First-principles data

Crystal  Symmetry  System  Functional  Remark  Electron effective mass [m₀]  expt.
Cs₃BiAs₆Se₁₂  P3̄, #147  -  HSE  -  0.38  -
Mg₃Cd₂ZnTe₆  P4̄m2, #115  -  PBEsol+D3  -  0.12  -
SrCaGeO4  Cmcm  -  HSE  -  0.40  -
Sc₃Ga₂N₅  I4̄m2, #119  -3.6% biaxial strain parallel to (001)  GGA-PBEsol  -  0.87  -
SiO₂  Fd3̄m, #227  -  GGA-PBEsol  -  0.58  SiO2 (amorphous): electron mass 0.5 m_e (film, tunnelling effective mass, thermally grown thin oxide, Fowler-Nordheim tunnelling)
C₁₂H₃₀I₄N₂  C2/m, #12  at p = 3 GPa  HSE  -  1.68  -
CH3Cl3Sn  Pnma  -  vdW-DF-cx  -  0.91  -
BaCa5O6  C2/m  +3% biaxial strain in the (001) plane, other dimensions held  r²SCAN  doubtful  0.58  -
BiSeI  P2₁/m, #11  -  LDA  -  0.19  -
Na₃LaAs₂  P3̄m1, #164  -  GGA-PBEsol  doubtful  0.61  -
HfZrPtS6  Cm  -  r2SCAN+rVV10  doubtful  1.63  -
SrCaRuH₆  F4̄3m, #216  -  GGA-PBEsol  -  0.67  -